Computed values

Crystal  Symmetry  Case  Method  Remark  Net magnetic moment [μB per atom]
Co5Pd3  R3m  at 10 GPa  GGA-PBEsol  -  1.2
TiVO4  No. 109  -  GGA-PBEsol  -  0.2
Gd3AlO  No. 115  pressure: 1.5 GPa  HSE12s  -  0.0
Ba2MnSeO6  No. 123  -  r2SCAN+rVV10  not the ground state  0.3